Simulation summary

Formula & Symmetry & Case & Functional & Calculated band gap [eV] \\
\hline
Mg5SSe4 & Immm & (010) surface, 8.1 Å film & HSE06 & 2.74 \\
Al5Sc4Mg (101) surface & #123 & 9.3 Å thin film & HSEsol & 0.00 \\